Computed values

* ordered KCl0.5Br0.5 (R-3m), ε_biax = -3% in the (0001) plane: BLYP strain-induced change in total energy 5.514 meV per atom, mean in-plane stress σ∥ (positive = tensile) -0.749 GPa
* 27R-SiC (R3m), ε_biax = +0.5% in the (0001) plane: DFT-PBEsol hole eff. mass (directional harmonic avg.) 0.620 m_0, strain-induced change in total energy 0.930 meV per atom, mean in-plane stress σ∥ (positive = tensile) 2.926 GPa; vs measured: SiC (6H, P63mc): hole mass = 1 m_e (p-type, Hall measurements)
* rutile CoF2, ε_biax = +1.6% in the (001) plane: DFT-PBEsol unit-cell parameter a 4.689 angstrom, lattice parameter c 3.142 angstrom, density 4.659 g/cm3, mean nearest-neighbour distance 2.005 angstrom, distance from cobalt to the closest atom in its first coordination shell 2.005 angstrom, longest Co bond length in the first coordination shell 2.046 angstrom; vs measured: unstrained CoF2 (P42/mnm): density = 4.46 g/cm³ (298 K); unstrained CoF2 (tetragonal, P42/mnm): a = 4.71, c = 3.169 Å
* Mo2O3S3 (C2/m): DFT-PBE (remark: doubtful: it includes the strain energy of another functional's geometry) formation energy per atom -0.9 eV per atom
* CoPd3Ni2Si3 (I-4m2), at 6 GPa: DFT-r2SCAN volume strain εV -3.189 %
* Al3P2As (P-3m1): optB88-vdW density of states N(E) averaged over approximately EF ± 0.2 eV 0.292 states/eV per atom
* alpha-MnTe (P63/mmc), using the CrTe cell parameters: DFT (LDA) magnetic moment per atom 2.0 Bohr magnetons per atom
* GaAl2Sb3 (I-4m2): DFT-PBEsol density 4.649 g/cm3, mean nearest-neighbour distance 2.662 angstrom, unit-cell parameter a 4.356 angstrom, lattice parameter c 18.41 angstrom, average nearest-neighbor distance at the 4-coordinate Sb site 2.664 angstrom